Calculated properties

Sn3GeO8 in Immm, neutral interstitial H (H_{i}), 24-atom cell, from the pure elements; PBEsol (remark: doubtful: it includes the strain energy of another functional's geometry); defect formation energy 0.23 eV